Computed values

Q: What does rev-vdW-DF2 on r2SCAN+rVV10 geometries give for the reaction Si-CH3 + CH3OH → Si-OCH3 + CH4 of one molecule with one Si-CH3 bond in amorphous Si$_{36}$N$_{22}$C$_{28}$H$_{54}$ (SiCN:H, [H] = 39 at.%) (single typical site: bond length 1.87 Å, Si under attack with 1 H and 3 C neighbors, departing C with 3 H and 1 Si neighbors at 105°, 113° and 114° to the bond) (remark: not checked against measurements; the glass is a bond-switching model)?
A: The insertion energy of the intact molecule from the gas phase to a site beside the bond in the empty glass is -0.63 eV.

Task: estimate the rev-vdW-DF2 on r2SCAN+rVV10 geometries result for the reaction Si-H + H2O → Si-OH + H2 of one molecule with one Si-H bond in hydrogenated silicon nitride glass (SiN:H, H atomic fraction 20%) represented by Si$_{44}$N$_{62}$H$_{26}$ (for one reaction site picked to give a low-energy transition state, where H bonded to 1 Si is displaced from Si bonded to 1 H and 3 N, breaking a 1.49 Å bond) (remark: not checked against measurements; the glass is a bond-switching model).
Answer: insertion energy of the intact molecule from the gas phase to a site beside the bond in the empty glass 0.23 eV

Task: estimate the r2SCAN on r2SCAN+rVV10 geometries result for the reaction Si-O + H2O → Si-OH + H-O of one molecule with one Si-O bond in porous organosilicate glass (SiCOH) with a CH3:Si ratio of 2:3 (Si$_{27}$C$_{18}$O$_{45}$H$_{54}$ model) (a single typical 1.62 Å bond between the attacked Si (bound to 3 O, 1 C) and the leaving O (bound to 2 Si, bond angle 141°)) (remark: not checked against measurements; the glass is a bond-switching model).
Answer: insertion energy of the intact molecule from the gas phase to a site beside the bond in the empty glass -0.26 eV

Task: estimate the rev-vdW-DF2 on r2SCAN+rVV10 geometries result for the reaction Si-Si + H2O → Si-OH + H-Si of one molecule with one Si-Si bond in hydrogenated amorphous silicon (a-Si:H) containing 10% hydrogen (H$_{12}$Si$_{108}$ supercell) (at one 2.43 Å bond picked for a low transition state and for a low product, with the attacked Si bonded to 4 Si, and the leaving Si to 4 Si at angles of 62°, 91° and 119° to the bond) (remark: not checked against measurements; a learned potential made the glass; some cells of the glass have a lower form).
Answer: insertion energy of the intact molecule from the gas phase to a site beside the bond in the empty glass 0.21 eV

Q: What does rev-vdW-DF2 on r2SCAN+rVV10 geometries give for the reaction Si-O + H2O → Si-OH + H-O of one molecule with one Si-O bond in amorphous SiOCN with 11% H (modelled as Si40O40N18C10H14) (at one 1.67 Å bond picked for a low product, with the attacked Si bonded to 3 O and 1 C, and the leaving O to 2 Si at an angle of 172° to the bond) (remark: not checked against measurements; the glass is a bond-switching model)?
A: The insertion energy of the intact molecule from the gas phase to a site beside the bond in the empty glass is -0.58 eV.

Task: estimate the PBE0-D3(BJ) on r2SCAN+rVV10 geometries result for the reaction Si-O + HCl → Si-Cl + H-O of one molecule with one Si-O bond in amorphous SiO2 with one OH group to six Si (modelled as Si36O75H6) (at one 1.64 Å bond picked as typical, with the attacked Si bonded to 4 O, and the leaving O to 2 Si at an angle of 132° to the bond) (remark: not checked against measurements; the glass is a bond-switching model; includes a lasting rearrangement of the glass).
Answer: insertion energy of the intact molecule from the gas phase to a site beside the bond in the empty glass -0.24 eV

Task: estimate the PBE0-D3(BJ) on r2SCAN+rVV10 geometries result for the reaction Si-O + H2O → Si-OH + H-O of one molecule with one Si-O bond in a-SiOₓ (x = 1.5, Si$_{44}$O$_{66}$ model) (attack on Si bonded to 4 O, cleaving one typical 1.64 Å bond to O that bridges 2 Si at 124°) (remark: not checked against measurements; the glass is a bond-switching model).
Answer: insertion energy of the intact molecule from the gas phase to a site beside the bond in the empty glass -0.57 eV

Q: What does rev-vdW-DF2 on r2SCAN+rVV10 geometries give for the reaction Si-CH3 + NH3 → Si-NH2 + CH4 of one molecule with one Si-CH3 bond in non-crystalline SiC hydrogenated to 42 at.% H (cell formula Si$_{40}$C$_{44}$H$_{60}$) (at a representative 1.89 Å Si–C bond, with the attacked Si coordinated by 4 C, and the leaving C by 3 H and 1 Si at 111°, 111° and 112° to that bond) (remark: not checked against measurements; the glass is a bond-switching model)?
A: The insertion energy of the intact molecule from the gas phase to a site beside the bond in the empty glass is 0.55 eV.

Task: estimate the r2SCAN+rVV10 result for the reaction Al-N + H2O → Al-OH + H-N of one molecule with one Al-N bond in a-Al$_3$O$_3$N (for a representative 1.82 Å bond between the Al under attack (bound to 2 O, 2 N) and the leaving-group N (bound to 4 Al, at 106°, 115° and 127° to the bond)) (remark: not checked against measurements; a learned potential made the glass; other bonds change too; the search is unsure in glasses with a metal).
Answer: insertion energy of the intact molecule from the gas phase to a site beside the bond in the empty glass 0.30 eV

Task: estimate the r2SCAN on r2SCAN+rVV10 geometries result for the reaction B-O + HCl → B-Cl + H-O of one molecule with one B-O bond in borophosphosilicate glass with a 3:2:14 molar ratio of boron to phosphorus to silicon (model composition Si$_{28}$B$_6$P$_4$O$_{75}$) (for cleavage of one typical 1.35 Å bond between the B under attack (bound to 3 O) and the departing O (bound to 1 B and 1 Si, bond angle 142°)) (remark: not checked against measurements; the glass is a bond-switching model).
Answer: insertion energy of the intact molecule from the gas phase to a site beside the bond in the empty glass 0.09 eV

Q: What does PBE0-D3(BJ) on r2SCAN+rVV10 geometries give for the reaction Ta-O + NH3 → Ta-NH2 + H-O of one molecule with one Ta-O bond in a-Ta$_2$O$_5$ (attack on Ta bonded to 6 O, cleaving one typical 2.13 Å bond to O that links 3 Ta, at 98° and 147° to that bond) (remark: not checked against measurements; a learned potential made the glass; the search is unsure in glasses with a metal)?
A: The insertion energy of the intact molecule from the gas phase to a site beside the bond in the empty glass is -0.01 eV.

Task: estimate the rev-vdW-DF2 on r2SCAN+rVV10 geometries result for the reaction B-C + H2O → B-OH + H-C of one molecule with one B-C bond in Si$_{28}$B$_{24}$N$_{54}$C$_8$H$_{10}$ model of amorphous SiBCN with 8 at.% hydrogen (at one 1.61 Å bond taken as typical, where the attacked boron bonds to 2 N and 1 C and the departing carbon to 1 B and 3 Si, making angles of 102°, 110° and 132° with the bond) (remark: not checked against measurements; the glass is a bond-switching model; this glass's gap and easiest reactions may be those of defects).
Answer: insertion energy of the intact molecule from the gas phase to a site beside the bond in the empty glass -0.64 eV